At the r²SCAN level, Al2 Cu1 Ru1 [Cmme, #67] (+2.4% uniaxial strain along [100]) shows a DOS near E$_{F}$ (about ±0.2 eV) of 0.493 states/eV per atom, a strain energy of 7.348 meV per atom and an applied uniaxial stress (σ > 0 for tension) of 7.108 GPa.
At the r2SCAN+D3(BJ) level, F4 Ge1 [I4/mmm, #139] (at 2 GPa) (remark: doubtful) shows a c of 7.582 Å.
At the GFN1-xTB (tight binding) level, O8 Ti3 Zr1 [C2/m, #12] shows a volume of 9.8 Å3/atom.
At the GGA-PBEsol level, B4 Co1 Mn3 [Pm, #6] shows a computed band-gap energy of 0.00 eV.